BaLaPt (P4/nmm) by HSE (remark: doubtful: it includes the strain energy of another functional's geometry) => E_f -0.8 eV atom⁻¹
intermetallic RhCo₅Ni₄ (P3m1) by r²SCAN => E_f 0.0 eV atom⁻¹
ScKSnS4 (Imma) by PET-OMat-S (machine-learned potential) => E_f -1.0 eV atom⁻¹
Mg2TiHg (P4/mmm) by WC => E_f -0.1 eV atom⁻¹
ordered Cd₀.₈₇₅Mg₀.₁₂₅Se₀.₁₂₅Te₀.₈₇₅ (R3m) by SevenNet-0 (machine-learned potential) => E_f -0.6 eV atom⁻¹
Mo₂ReS₃Se₃ (Cm) by rVV10 => E_f -0.6 eV atom⁻¹
Hg₆S₃Se₂Te (R3m) by MACE-MPA-0 (machine-learned potential) => E_f -0.2 eV atom⁻¹
intermetallic WCr₄Al (F4̄3m) by RPA@PBEsol (remark: doubtful: it includes the strain energy of another functional's geometry) => E_f 0.0 eV atom⁻¹
intermetallic Fe₂Ni₉Pb (P4/mmm) by GGA-PBEsol => E_f 0.0 eV atom⁻¹
ZnSbAs (P3m1) by RPA@r²SCAN (remark: doubtful: it includes the strain energy of another functional's geometry) => E_f 0.1 eV atom⁻¹
Hg₃PbTe₄ (mercury lead telluride) (P4̄3m) by WC => E_f -0.1 eV atom⁻¹
L10 VPt by PET-OMat-S (machine-learned potential) => E_f -0.6 eV atom⁻¹
Ga₃AsBi₂ (P4/mmm) by N12 => E_f 0.0 eV atom⁻¹
HfTi4N (C2/c) by mBEEF (remark: doubtful: it includes the strain energy of another functional's geometry) => E_f -0.7 eV atom⁻¹
LaSc₂ZnN (lanthanum scandium zinc nitride) (P4/mmm) by HSE => E_f -0.8 eV atom⁻¹
C₄H₆N₂S₂Pb (Pmmn) by rVV10 => E_f 0.0 eV atom⁻¹